Within MACE-MPA-0 (machine-learned potential), Ir2PdPtO8 in Immm is found to have a formation energy of -0.76 eV per atom. AlGaNiZn in F-43m was studied in r²SCAN, where its formation energy equals -0.06 eV per atom. Within LDA, GaNb in Cmcm is found to have a formation energy of -0.39 eV per atom. Within PET-MAD-S 1.6 (machine-learned potential), Be4S5Se3Zn4 in P3m1 is found to have a formation energy of -1.00 eV per atom. Within r²SCAN, GaIn3Sb4 in P-4m2 is found to have a formation energy of -0.23 eV per atom. MoO12W3 in Pm was studied in HSE, where its formation energy equals -2.06 eV per atom. Within rVV10, ReSTe in P-6m2 is found to have a formation energy of 0.00 eV per atom. BaSrPCl in R3m was studied in GGA-PBEsol, where its formation energy equals -1.70 eV per atom. CaCu4Tl in F-43m was studied in MACE-MPA-0 (machine-learned potential), where its formation energy equals -0.09 eV per atom. Within GGA-PBEsol, Na2O5Ti2 in C2/m is found to have a formation energy of -2.68 eV per atom. Measurements on Na2O5Ti2 (phase not stated) find a formation enthalpy of -2539.7 kJ/mol (298 K). Zr3TiO in Pm-3m was studied in WC, where its formation energy equals -1.17 eV per atom. Within r²SCAN+rVV10, AlCo6In2Sc3 in C2/m is found to have a formation energy of -0.20 eV per atom. Within GGA-PBEsol, BaLaNO in R3m is found to have a formation energy of -1.99 eV per atom. CaO6Pb2Sr in Pmc21 was studied in r²SCAN+rVV10 (remark: doubtful: it includes the strain energy of another functional's geometry), where its formation energy equals -2.01 eV per atom. BeZn3SSe3 in P3m1 was studied in GGA-PBEsol, where its formation energy equals -0.71 eV per atom. Ti3Ta2NbMn3Ru3 in Cmm2 was studied in GGA-PBEsol, where its formation energy equals -0.46 eV per atom.